{"formula": "Sb3Te2", "sg": "R-3m", "case": "neutral Sb vacancy (6-fold site), 65-atom cell, Te-rich", "xc": "PBEsol", "ΔE_f [eV]": 1.12}
{"formula": "α-Nb2C", "sg": "Pnma, #62", "case": "Bi replacing Nb (Bi_Nb) (site 2 of 2), 1 in 16", "xc": "r2SCAN", "near-Fermi-level density of states (DOS, window half-width ≈ 0.4 eV) [states/eV per atom]": 0.387}